{"formula": "CH3CHC(ads) on Mo(321)", "xc": "rev-vdW-DF2", "shortest adsorbate-to-substrate C–Mo bond distance [Å]": 2.06, "shortest adsorbate-to-substrate H–Mo bond distance [Å]": 2.03, "r_max(C–C), adsorbate-internal bonds [Å]": 1.52, "maximum C–H bond distance in the adsorbate [Å]": 1.16}